Within PBEsol, chalcopyrite AgInS2 (space group I-42d) (-0.5% uniaxial strain along [110]) (remark: doubtful: the gap is so narrow that the bands may be inverted) is found to have a harmonic average of the effective mass of holes over crystal directions of 0.144 mₑ.
Within r2SCAN, orthorhombic Li₉BiSb₂ (space group Immm, No. 71) is found to have a harmonic average of the effective mass of holes over crystal directions of 0.276 mₑ.